Computed values

crystalline AlIr gate on amorphous hafnium oxide by r²SCAN (remark: a learned potential made the glass; this method failed its lab check) -> effective work function (EWF) 3.972 eV
crystalline AuNi on amorphous ZrO2 with 4.5 O/nm² between them by r²SCAN (remark: a learned potential made the glass; this method failed its lab check) -> effective work function (EWF) 5.677 eV
Pt3Ru on amorphous SiO2 by r²SCAN (remark: a learned potential made the glass) -> effective work function (EWF) 5.025 eV, work function Φ of the detached electrode 5.286 eV, unrelaxed work of separation 0.482 J/m2
crystalline Ta3Zr gate on amorphous hafnium oxide, interfacial oxygen 7 nm⁻² by r²SCAN (remark: a learned potential made the glass; this method failed its lab check) -> effective work function (EWF) 3.647 eV